Simulation summary

- OH-terminated 4H-SiC(0001) (one OH per surface Si atom), etch step (*C)3Si(OH) + HCl(g) → (*C)3SiCl + H2O(g) (HCl replacing OH), 0.98 nm² cell: r2SCAN+rVV10 (remark: not checked against measurements; on the hexagonally stacked one of this polytype's two terraces) adsorption energy ΔE_ads of the unreacted species (more negative = more strongly bound) -0.34 eV, energy of reaction for infinitely separated reactants and products 0.41 eV, final-state energy relative to the separated reactants (products still adsorbed) -0.08 eV, desorption energy E_des of the volatile product 0.50 eV
- hydroxylated α-Al2O3(0001) with a bridging OH density of 15.3 nm⁻², band of the Mo-Cl stretch of Cl bonded to Mo (2 modes per cell) at the reacting site after the step O-H* + MoCl5 → O-MoCl4* + HCl, 1.4 nm² cell: GGA-PBEsol (remark: not checked against measurements; the product may have lower forms; less sure, as it couples to atoms that were held) infrared intensity I⊥ (per cell, field perpendicular to the surface plane) 13 km/mol
- copper (Fm-3m), vacancy-mediated nickel diffusion, on Cu's site, paired with a vacancy of Cu: PBEsol on r2SCAN geometries (remark: not checked against measurements) barrier to long-range 3D migration 1.18 eV, energy of the highest solute–vacancy exchange transition state above the lowest-energy solute–vacancy pair 1.18 eV, binding energy of the solute–vacancy pair (positive values mean binding) 0.00 eV
- Si0.5Ge0.5(100)-(2×1), with one H on each dimer atom, band of the antisymmetric C-H stretch of CH3 bonded to N (the higher in wavenumber of 2 such; 3 modes per cell) at the reacting site after the step Si-H* + Hf(NMe2)4 → Si-Hf(NMe2)3* + HNMe2, 1.2 nm² cell: GGA-PBEsol (remark: one random arrangement of the alloy; the product may have lower forms) intensity-weighted mean harmonic frequency 3015 cm^-1